Relaxed structures from a DFT study of the reaction N-TaCl4* + H → N-TaCl3* + HCl (ligand's removal by a hydrogen atom; following N-H* + TaCl5 → N-TaCl4* + HCl; the grafted Ta is bonded to one N of the surface) on θ-TaN(0001), with a full layer of NH in the places of the next N

They can include metastable forms and reference structures, such as a clean host or a free molecule. Learned potentials proposed many of the starting structures, and made any amorphous part.

A slab (Cl3H11N48Ta49, net moment 0.7 μB), relaxed in r2SCAN+rVV10 with the first 36 atoms held:
111
Lattice="10.1499 0 0 -5.0749 8.79 0 0 0 27.5" pbc="T T F"
Ta 0 0 6
Ta 5.075 0 6
Ta 2.537 1.465 6
Ta 7.612 1.465 6
Ta 0 2.93 6
Ta 5.075 2.93 6
Ta -2.537 4.395 6
Ta 2.537 4.395 6
Ta 0 5.86 6
Ta 5.075 5.86 6
Ta -2.537 7.325 6
Ta 2.537 7.325 6
N 3.383 0 7.44
N 8.458 0 7.44
N 0.846 1.465 7.44
N 5.921 1.465 7.44
N -1.692 2.93 7.44
N 3.383 2.93 7.44
N 0.846 4.395 7.44
N 5.921 4.395 7.44
N -1.692 5.86 7.44
N 3.383 5.86 7.44
N -4.229 7.325 7.44
N 0.846 7.325 7.44
Ta 0 0 8.88
Ta 5.075 0 8.88
Ta 2.537 1.465 8.88
Ta 7.612 1.465 8.88
Ta 0 2.93 8.88
Ta 5.075 2.93 8.88
Ta -2.537 4.395 8.88
Ta 2.537 4.395 8.88
Ta 0 5.86 8.88
Ta 5.075 5.86 8.88
Ta -2.537 7.325 8.88
Ta 2.537 7.325 8.88
N 3.384 0.002 10.315
N 0.846 1.466 10.314
N 5.921 1.464 10.314
N -1.691 2.928 10.315
N 3.383 2.931 10.315
N 0.846 4.396 10.317
N 5.92 4.395 10.312
N -1.691 5.86 10.312
N 3.382 5.86 10.317
N -4.23 7.325 10.312
N 0.846 7.324 10.316
N 3.383 8.788 10.315
Ta 0.001 -0.001 11.769
Ta 2.537 1.465 11.768
Ta 7.612 1.465 11.768
Ta 0 2.932 11.77
Ta 5.076 2.93 11.769
Ta 2.538 4.395 11.773
Ta 7.611 4.396 11.762
Ta -0.002 5.86 11.774
Ta 5.077 5.86 11.768
Ta -2.539 7.325 11.762
Ta 2.538 7.325 11.773
Ta 0 8.788 11.77
N 8.467 0.001 13.18
N 0.839 1.461 13.178
N 5.914 1.469 13.178
N -1.694 2.936 13.171
N 3.392 2.929 13.181
N 0.842 4.403 13.186
N 5.922 4.399 13.171
N -1.702 5.86 13.162
N 3.396 5.86 13.185
N -4.227 7.322 13.17
N 0.842 7.318 13.185
N -1.693 8.784 13.171
Ta 0.006 0.001 14.634
Ta 2.548 1.446 14.638
Ta 7.623 1.483 14.638
Ta -0.02 2.935 14.642
Ta 5.081 2.929 14.634
Ta 7.613 4.382 14.635
Ta 5.063 5.86 14.647
Ta -2.537 7.339 14.635
Ta -0.02 8.785 14.642
Ta 2.561 4.396 14.651
Ta -0.052 5.86 14.663
Ta 2.561 7.323 14.652
N 3.394 0.02 15.848
N -1.681 2.91 15.848
N 8.455 -0.001 15.869
N 0.859 1.48 15.867
N 5.934 1.451 15.868
N 3.38 2.932 15.87
N 0.863 4.392 15.864
N 3.364 5.86 15.862
N 0.863 7.329 15.864
N 5.955 4.427 16.005
N -1.669 5.86 15.957
N -4.194 7.293 16.006
H 5.587 3.862 16.78
H 5.584 7.859 16.778
H 5.947 1.398 16.88
H 0.874 1.532 16.88
H 3.323 2.933 16.882
H -1.708 2.975 16.864
H 0.853 4.41 16.877
H 3.458 5.861 16.88
H 0.851 7.311 16.878
H -1.705 8.745 16.864
H 3.322 8.787 16.881
Ta -3.167 5.861 17.198
Cl 4.924 5.865 18.628
Cl -2.332 4.158 18.654
Cl -2.32 7.557 18.653
